We ran r2SCAN+D3(BJ)-ATM on scandium niobate (F-43m) and found that its volume is 28.3 Å3/atom.
When In7N2P4As (R3m) is calculated with HSE06, the volume is 23.0 Å3/atom.
When LaNi3Cu2 (P6/mmm) (+2.4% biaxial strain parallel to (0001)) is calculated with PET-OMat-S (machine-learned potential), the volume is 15.2 Å3/atom.
When YPt3Ga4 (P4/mmm) is calculated with r2SCAN-L, the volume is 18.3 Å3/atom.